Formula  Symmetry  Method  Mean electron effective mass [electron masses]
NaMgMnCl6  C2/c  r2SCAN+U  10.00
C12H7NO3  P-1  r2SCAN+rVV10  5.40
Pa2O3Br4  C2/m  r2SCAN+rVV10  20.00
Cs2K2RuO4  C2/m  r2SCAN  8.00